Simulation summary

amorphous SiO2 film with TiN(001) top and bottom electrodes and 1.7 × 10¹⁴ cm⁻² of extra oxygen, added Al atom (bonded to 2 O at 1.79 to 1.82 Å and 1 Ti at 2.99 Å; 2.0 Å into the amorphous SiO2 from the electrode's outer plane) at Al on N's site (2.0 Å into the amorphous SiO2 from the electrode's outer plane) in a stack; LAK ΔSCF on r2SCAN geometries (remark: atoms' shifts narrowly missed their lab check; one small model of the interface; atoms move off their sites; the oxide's binding energies are probably too high); Al 2p core-electron binding energy (CEBE) from the Fermi level, with one-line calibration to experiment 73.44 eV
amorphous HfO2 between Ti3AlC(001) electrodes, Al atom (bonded to 1 N at 2.07 Å and 5 Ti at 2.65 to 3.00 Å; bonded to the added N; in the electrode's outer plane) at interstitial N (0.3 Å outside the electrode's outer plane) in a stack; LAK ΔSCF on r2SCAN geometries (remark: atoms' shifts narrowly missed their lab check; one small model of the interface; the stack's own moments are left out); Al 2p core-electron binding energy (CEBE) from the Fermi level, with one-line calibration to experiment 72.22 eV
monoclinic HfO2(001)/amorphous SiO2 stack, added Al atom (bonded to 5 O at 1.81 to 2.06 Å; 1.3 Å into the monoclinic HfO2 from the interface) at an O vacancy with 2 Al in place of 2 Hf beside it (charge 0; 1.3 Å into the monoclinic HfO2 from the interface) in a stack; PBEsol ΔSCF on HSE06 geometries (remark: atoms' shifts narrowly missed their lab check; one small model of the interface); core-level Al 2p binding energy (from the valence band maximum of monoclinic HfO2, calibrated to one measured line) 73.21 eV